DFT results

crystal, system, theory, density of states within about 0.4 eV of the Fermi level [states/eV per atom]
monoclinic tungsten diphosphide, "Y_{W} defect, sublattice concentration 1/12", DFT-HSE06, 0.212